Compound; Symmetry; Functional; Calculated direct gap Eg^dir [eV]
AgScTe2; P-3m1; r2SCAN+rVV10; 1.09